First-principles data

Formula; System; Functional; Remark; Passivation reaction energy (negative if exothermic) exchanging atoms with O2 molecules and H2 molecules (Fermi level at mid-gap of Si) [eV]; Energy of passivation by H2O with elimination of 1/2 H2 (E_F midway between the Si VBM and CBM, negative if exothermic) [eV]
Si dangling bond (backed by two Si and one O) with added OH near the interface of Al2O3 on Si(001); at a depth of 0.6 Å in Si, measured from interface 2 between its lower (001) face and Al2O3; HISS; "one site in one model; the site was built around H, so may be tight; a lower structure may be missing; the passivant also bonds to other atoms; not checked against measurements"; -4.96; -2.20